DFT results

crystal & system & method & remark & stable charge with the Fermi level at the VBM of amorphous InGaZnO4 [e] & stable charge with the Fermi level at the CBM of amorphous InGaZnO4 [e] \\
\hline
a Ga vacancy with added H near the interface of amorphous SiO2 on amorphous InGaZnO4 (model 2) & 2.4 Å into the amorphous InGaZnO4 from interface 1 & HISS & one site in one model; shallow levels aren't counted; the defect moves or rebonds away from this site; includes a wider rearrangement of the stack & 2 & -2 \\
Ga vacancy with 3 added H near the amorphous Al2O3/amorphous InGaZnO4 interface & 0.4 angstroms inside the InGaZnO4 (amorphous) from interface 1 & HISS & one site in one model; shallow levels aren't counted; includes a wider rearrangement of the stack & 4 & 0.00 \\